Simulation summary

[HSE06 (relaxed in HSE06)] O_i in a-In-Ga-Zn-O (In:Ga:Zn = 4:2:3) (remark: a learned potential made the glass; not checked against measurements, and a related check on crystals missed): standard deviation over sites of the effective correlation energy U = 0.48 eV
[r²SCAN] substitutional N at the O site in a-InGaZnO with In:Ga:Zn = 4:1:1 (remark: a learned potential made the glass; not checked against measurements, and a related check on crystals missed; a single hole may be bound too weakly): standard deviation over sites of the effective correlation energy U = 0.47 eV
[r²SCAN] substitutional N at the O site in a-InGaZnO with In:Ga:Zn = 1:1:4 (remark: a learned potential made the glass; not checked against measurements, and a related check on crystals missed; a single hole may be bound too weakly): standard deviation over sites of the effective correlation energy U = 0.55 eV
[DD-PBE0] N on O's site in amorphous In-Ga-Zn oxide (In:Ga:Zn = 5:1:6) (remark: a learned potential made the glass; not checked against measurements, and a related check on crystals missed; a single hole may be bound too weakly): standard deviation over sites of the effective correlation energy U = 0.53 eV
[DD-PBE0] N on O's site in amorphous In-Ga-Zn oxide (In:Ga:Zn = 3:2:1) (remark: a learned potential made the glass; not checked against measurements, and a related check on crystals missed; a single hole may be bound too weakly): standard deviation over sites of the effective correlation energy U = 0.31 eV
[HSE06 (relaxed in HSE06)] O_i in a-In-Ga-Zn-O (In:Ga:Zn = 3:1:2) (remark: a learned potential made the glass; not checked against measurements, and a related check on crystals missed): standard deviation over sites of the effective correlation energy U = 0.44 eV
[HSE06] substitutional N at the O site in a-InGaZnO with In:Ga:Zn = 2:1:2 (remark: a learned potential made the glass; not checked against measurements, and a related check on crystals missed; a single hole may be bound too weakly): standard deviation over sites of the effective correlation energy U = 0.51 eV
[HSE06 (relaxed in HSE06)] interstitial O in loosely packed, low-density amorphous InGaZnO4 (5.24 g/cm³) (remark: a learned potential made the glass; not checked against measurements, and a related check on crystals missed): standard deviation over sites of the effective correlation energy U = 0.37 eV
[HISS] N on O's site in amorphous In-Ga-Zn oxide (In:Ga:Zn = 3:1:1) (remark: a learned potential made the glass; not checked against measurements, and a related check on crystals missed; a single hole may be bound too weakly): standard deviation over sites of the effective correlation energy U = 0.54 eV
[HSE06 (relaxed in HSE06)] substitutional N at the O site in a-InGaZnO with In:Ga:Zn = 2:2:1 (remark: a learned potential made the glass; not checked against measurements, and a related check on crystals missed): standard deviation over sites of the effective correlation energy U = 0.60 eV
[HISS] one N atom replacing one O atom in amorphous In-Zn oxide (In:Zn atomic ratio 1:1) (remark: a learned potential made the glass; not checked against measurements, and a related check on crystals missed; a single hole may be bound too weakly): standard deviation over sites of the effective correlation energy U = 0.72 eV
[HSE06] one N atom replacing one O atom in amorphous In-Zn oxide (In:Zn atomic ratio 1:5) (remark: a learned potential made the glass; not checked against measurements, and a related check on crystals missed; a single hole may be bound too weakly): standard deviation over sites of the effective correlation energy U = 0.33 eV
[DD-PBE0] N_O defect in amorphous Ga2O3 (remark: a learned potential made the glass; not checked against measurements, and a related check on crystals missed; a single hole may be bound too weakly): standard deviation over sites of the effective correlation energy U = 0.61 eV
[HISS] substitutional N at the O site in a-InGaZnO with In:Ga:Zn = 2:1:1 (remark: a learned potential made the glass; not checked against measurements, and a related check on crystals missed; a single hole may be bound too weakly): standard deviation over sites of the effective correlation energy U = 0.77 eV
[HSE06] one N atom replacing one O atom in amorphous In-Ga oxide (In:Ga atomic ratio 3:1) (remark: a learned potential made the glass; not checked against measurements, and a related check on crystals missed; a single hole may be bound too weakly): standard deviation over sites of the effective correlation energy U = 0.53 eV